Calculated properties

* Mg5Zn2O7 (space group R-3m), -2.25% uniaxial strain along [11-20], other dimensions held: CHGNet 0.3.0 (machine-learned potential) E$_{strained}$ − E$_{unstrained}$ 3.855 meV atom⁻¹, tension-positive uniaxial stress -5.805 GPa
* tetragonal Sr$_{2}$TiVO$_{6}$ (space group P4/mmm), [100], [001] shear strain component = +2.25%: PET-OMat-S (machine-learned potential) E$_{strained}$ − E$_{unstrained}$ 1.937 meV atom⁻¹, shear stress component 2.276 GPa
* rhombohedral ordered AlP$_{0.5}$As$_{0.5}$ (space group R3m), (0001) in-plane biaxial strain of -0.5%: DFT-LDA E$_{strained}$ − E$_{unstrained}$ 0.574 meV atom⁻¹, avg. in-plane stress (+ = tension) -0.897 GPa
* tetragonal ordered CdSe$_{0.5}$S$_{0.5}$ (space group P-4m2), biaxially strained by +1.5% in the (001) plane, cell otherwise fixed: Stillinger-Weber (force field) E$_{strained}$ − E$_{unstrained}$ 4.816 meV atom⁻¹, avg. in-plane stress (+ = tension) 1.909 GPa
* CdHgSTe (space group P3m1), +1% uniaxial strain along [0001]: SevenNet-0+D3(BJ) (machine-learned potential) E$_{strained}$ − E$_{unstrained}$ 0.348 meV atom⁻¹, tension-positive uniaxial stress 0.370 GPa
* wurtzite AlN (space group P63mc), -1.5% biaxial strain in the (0001) plane, other dimensions held: DFT-LDA E$_{strained}$ − E$_{unstrained}$ 7.804 meV atom⁻¹, avg. in-plane stress (+ = tension) -8.402 GPa
* orthorhombic ordered CuMnP$_{0.25}$As$_{0.75}$ (space group Amm2), (001) in-plane biaxial strain of -2%: MACE-MPA-0 (machine-learned potential) (remark: not the ground state) E$_{strained}$ − E$_{unstrained}$ 2.980 meV atom⁻¹, avg. in-plane stress (+ = tension) -1.819 GPa
* trigonal Zn$_{6}$SeTe$_{5}$ (space group P3m1), ε = +2% along [1-100], all other strain components zero: Stillinger-Weber (force field) E$_{strained}$ − E$_{unstrained}$ 2.912 meV atom⁻¹, tension-positive uniaxial stress 1.659 GPa